[r²SCAN+rVV10] initially bare amorphous InGaZnO4, after adsorbing 7.7 HCl per nm², 1.16 nm² cell (remark: a rebuilt layer, which a real surface needn't reach; from a provisional projection; one patch of a glass that a learned potential made): mean ICOHP of the intact back bonds to Ga, In, Zn before the modification (surface O bonded to 1 H of the added atoms) = -4.59 eV, mean ICOHP of the intact back bonds to Ga, In, Zn after the modification (surface O bonded to 1 H of the added atoms) = -3.76 eV